Computed values

LaIrGa3 [I4mm] by PBEsol => energy of formation -0.66 eV/atom
KPbP [P6_3mc] by LDA (remark: doubtful: it includes the strain energy of another functional's geometry) => energy of formation -0.28 eV/atom
ZnMoO4 [C2/c], 2D slab, 1-layer slab by r²SCAN+rVV10 => energy of formation -1.93 eV/atom
LaCuIn [P-62m] by AM05 (remark: doubtful: it includes the strain energy of another functional's geometry) => energy of formation -0.35 eV/atom
VCr5W2 [C2] by RPA@r²SCAN => energy of formation 0.00 eV/atom
Ca3In3Sn2 [Cmcm] by r2SCAN => energy of formation -0.53 eV/atom
ScBiSe [P4/nmm] by PBEsol => energy of formation -1.08 eV/atom
Mg4ZnSSe4 [P1] by LDA => energy of formation -1.17 eV/atom
V3PtRh4 [Amm2] by r2SCAN => energy of formation -0.42 eV/atom
Ba2MgBi2 [Cmc21] by LDA (remark: doubtful: it includes the strain energy of another functional's geometry) => energy of formation -0.92 eV/atom
Hf2Zn2Ga [Cmmm] by r²SCAN+rVV10 (remark: doubtful: it includes the strain energy of another functional's geometry) => energy of formation -0.35 eV/atom
HfZrMoSi2 [Cmmm] by OFR2 => energy of formation -0.79 eV/atom